Simulation summary

With DFT-r2SCAN, we obtain for Y3AuIn2 in P4/mmm an absorption cross section per unit volume of a small sphere in water from 400 to 700 nm of 17 μm²/μm³ and an absorption cross section per unit volume of a small sphere in water from 700 to 1350 nm of 5.2 μm²/μm³.

With r2SCAN+U, we obtain for BaLa3Mn4O12 in Im-3m an absorption cross section per unit volume of a small sphere in water from 400 to 700 nm of 15 μm²/μm³ and an absorption cross section per unit volume of a small sphere in water from 700 to 1350 nm of 23 μm²/μm³.

Calculations on Pd3AuBi6Sb2 in No. 148 with r2SCAN+rVV10 yield an absorption cross section per unit volume of a small sphere in water from 400 to 700 nm of 11 μm²/μm³ and an absorption cross section per unit volume of a small sphere in water from 700 to 1350 nm of 3.3 μm²/μm³.

Calculations on UBi in No. 166 with r2SCAN+rVV10 yield an absorption cross section per unit volume of a small sphere in water from 400 to 700 nm of 12 μm²/μm³ and an absorption cross section per unit volume of a small sphere in water from 700 to 1350 nm of 5.9 μm²/μm³.